Computed values

Q: What does RPBE//r2SCAN+rVV10 give for the reaction O(surface) + H2S(g) → S(surface) + H2O(g) on initially bare α-Al2O3(0001), after replacing 2.9 O per nm² by S (cell area 1.37 nm²) (remark: not checked against measurements; a rebuilt layer, which a real surface needn't reach)?
A: The ΔE<sub>r</sub> averaged over coverage from 0 to this value is 0.12 eV and the avg. reaction energy, initial coverage 0.7 nm⁻², final coverage as stated is -0.40 eV.

Q: What does r²SCAN give for an extra Ir atom in amorphous GeS2 (charge -1, Fermi level at mid-gap, mean over cells' lowest sites) (remark: not checked against measurements; a learned potential made the glass; the guest binds to a flaw of the glass in some cells)?
A: The dissolution energy relative to bulk Ir is -0.32 eV and the dissolution energy with respect to a free Ir atom is -7.42 eV.